Computed values

Calculations on Li8MgRh2BeH8 [P4mm] with a learned potential, on a structure that the potential relaxed and DFT didn't yield a MLIP-relaxed volume (no DFT relaxation) of 9.06 Å^3/atom, a formation energy from a machine-learning potential on its own relaxed structure without DFT relaxation of -0.438 eV per atom and a machine-learned force field energy above the hull of competing phases (MLFF-optimised geometry, not optimised by DFT) of 52 meV per atom.
With r²SCAN+U+rVV10, we obtain for K2VO(SeO4)2 [P212121] a volume per atom of 15.5 Å^3/atom.
With r²SCAN, we obtain for Sc3Mn2Si3 [Cmcm] a modulus of elasticity in shear of 75 GPa and an E-modulus of 180 GPa.
Calculations on Al2RuO5 [C2/c] with r²SCAN+U yield a density ρ of 5.12 g cm⁻³ and an energy relative to the most stable decomposition products of 48 meV per atom.
With r²SCAN, we obtain for Co4Rh3Pt [Fmm2] a density ρ of 12.02 g cm⁻³, an energy relative to the most stable decomposition products of 46 meV per atom, a cohesive energy E_c of 5.13 eV per atom and a density of states at the Fermi energy of 0.78 per eV per atom.
With r²SCAN, we obtain for Rb3Fe2GaO6 [P21] a density ρ of 4.39 g cm⁻³, an energy relative to the most stable decomposition products of 14 meV per atom and a cohesive energy E_c of 4.47 eV per atom.
With r²SCAN+rVV10, we obtain for a (20-21) slab of LaCuAl [P-62m] a γ_surf of 1.32 J m⁻².
With r²SCAN+rVV10 fit to orders, Monte Carlo, we obtain for Cr2SeSI2 [P21/m] (remark: from a model that lacks a coupling along its rows) a Curie temperature T_C by total-energy mapping of 234 K.
Calculations on Cu2Ga5O2N [Pmm2] with r²SCAN yield a volume per atom of 15.0 Å^3/atom.
With r²SCAN+rVV10, we obtain for IrMoO5 [P21/c] a volume per atom of 11.3 Å^3/atom.
Calculations on ScHf7NiPd9Sn8 [R3m] with r²SCAN yield a volume per atom of 19.9 Å^3/atom.
With r²SCAN+rVV10, we obtain for Pb2InGaTe5 [P21/c] a formation enthalpy of -0.39 eV per atom.